DFT results

compound	space group	case	functional	remark	highest zone-center phonon [cm⁻¹]
Ge₂Nb₃Sn₂Ti	P3m1	-	GGA-PBEsol	without LO-TO splitting	297
Cd₂S₃Se₃Zn₄	P3m1	-	PET-MAD-S 1.6+D3(BJ) (machine-learned potential)	without LO-TO splitting	326
lead niobium selenide PbNb₆Se₁₆	Amm2	-	SevenNet-l3i5 (machine-learned potential)	without LO-TO splitting	256
hafnium nickel sulfide HfNi₄S₄	I-42m	-	GGA-PBEsol	without LO-TO splitting	455
MnFe5Ga6	Immm	-	PET-OMat-S (machine-learned potential)	not the ground state; without LO-TO splitting	258
intermetallic NbV₃	P4/nmm	-	GGA-PBEsol	without LO-TO splitting	272
hcp In	-	-	SevenNet-l3i5 (machine-learned potential)	doubtful: it relaxed to a cell whose proportions differ from the given one's by over 8%; without LO-TO splitting	57
scandium hafnium tantalum oxide ScHfTaO₆	P-31c	-	GGA-PBEsol	without LO-TO splitting	740
Ta8Re	I4/mmm	-	GGA-PBEsol	without LO-TO splitting	166
BAl4As4Sb	I-4m2	-	PET-OMat-S (machine-learned potential)	without LO-TO splitting	540
CdSnSeTe	-	sheet, +1% biaxial strain in its plane	r²SCAN	without LO-TO splitting	175
zirconium zinc phosphide Zr₃ZnP	Cmcm	-	r²SCAN	doubtful: it relaxed to a cell whose proportions differ from the given one's by over 8%; without LO-TO splitting	432
C₈H₈N₂O₂	C2/c	-	r²SCAN+D3(BJ)	without LO-TO splitting	3208
HgPb₂SeTe₂	Imm2	-	PET-MAD-S 1.6 (machine-learned potential)	without LO-TO splitting	110
LuO₆SbZn₂	C2/m	-	MACE-MPA-0 (machine-learned potential)	without LO-TO splitting	721
Ga2Al3As4Sb	Imm2	-	GFN1-xTB (tight binding)	without LO-TO splitting	366
intermetallic La₃Mg₄Sc	P4/mmm	-	SevenNet-l3i5 (machine-learned potential)	without LO-TO splitting	201
intermetallic Sr₂CoPd₃Zn₄	P-4m2	-	PET-OMat-S (machine-learned potential)	without LO-TO splitting	223
SrHgF4	Cmcm	-	PET-MAD-S 1.6 (machine-learned potential)	without LO-TO splitting	517
ordered Hg₀.₆Zn₀.₄S	Cm	-	Stillinger-Weber (force field)	without LO-TO splitting	442
C₄H₁₂Br₄FeAs	F-43m	-	rVV10	without LO-TO splitting	3072
tantalum tungsten carbide TaW₂C₂	P6₃/mmc	-	PET-OMat-S (machine-learned potential)	without LO-TO splitting	660
barium nickel germanide BaNiGe₂	Cmcm	-	GGA-PBEsol	without LO-TO splitting	228
intermetallic Mg₄MnPd₅	P4/mmm	-	GGA-PBEsol	not the ground state; without LO-TO splitting	303